Simulation summary

Compound & System & Functional & Total aluminum spin population [electrons] & Total magnesium spin population [electrons] & Total nitrogen spin population [electrons] & Total titanium spin population [electrons] \\
\hline
AlN (aluminum nitride) & Mg$_\text{Al}$-Ti$_\text{Al}$, charge +1, spin 1/2, about Cs symmetry & r2SCAN on HSE06 geometries & -0.01 & 0.02 & 0.98 & 0.00 \\